Simulation summary

At the HSE06 level, the Zr₃AuC (110) surface (Cmcm, No. 63) (9.7 Å thick film) shows a density of states within about 0.2 eV of the Fermi level of 0.486 states/eV per atom.
At the r2SCAN level, the ZrInTe (100) surface (I4/mmm, No. 139) (8.0 Å thick film) (remark: doubtful) shows a density of states within about 0.2 eV of the Fermi level of 0.654 states/eV per atom.
At the v2-sregTM level, the (110) surface of HfTe4 (P4/mcc) (18.4 Å film) shows a density of states within about 0.2 eV of the Fermi level of 0.206 states/eV per atom.
At the PBEsol level, the (100) surface of Mn2B (I4/mcm) (5.0 Å film) shows a density of states within about 0.2 eV of the Fermi level of 0.937 states/eV per atom, a spin polarisation near the Fermi level of 6.96 % and a largest spin moment on one atom of 2.608 μB.
At the PET-MAD-S 1.6 (machine-learned potential) level, CaRhP (I4₁md, No. 109) shows a shear modulus (Hill average) of 36.64 GPa, a Young's modulus (Hill average) of 99.12 GPa, an elastic constant C11 of 155.5 GPa, an elastic constant C12 of 62.13 GPa, an elastic constant C13 of 102.1 GPa and an elastic constant C33 of 195.6 GPa.
At the PET-OMat-S (machine-learned potential) level, K substituting for Ba (14-fold site) in Ba3Ga2Al3 (P63/mmc) (1 in 12) shows a substitution energy of 1.04 eV.
At the r2SCAN+rVV10 level, Te_Cu in stannite-type copper cadmium tin sulfide (site fraction 1/8) (remark: doubtful) shows a substitution energy of 2.60 eV.
According to PBEsol, the NaLaTiO₄ (100) surface (P4/nmm, No. 129) (5.6 Å thick film) has an ionization energy of 4.47 eV.
At the r2SCAN level, the YSc₄Hf (010) surface (Amm2, No. 38) (9.8 Å thick film) shows a work function of 3.13 eV.
According to r2SCAN+SOC, Bᵢ[0] in SrRu₂P₂ (I4/mmm, No. 139) (25-atom supercell) has a density of states within about 0.4 eV of the Fermi level of 0.328 states/eV per atom.
According to PBEsol, Ti₃WCu₂ (P4/mmm, No. 123) has a formation energy of -0.06 eV/atom.
According to rev-vdW-DF2, the SiGe (010) surface (Cm, No. 8) (H-terminated 7.9 Å slab) has an electron affinity of 3.56 eV.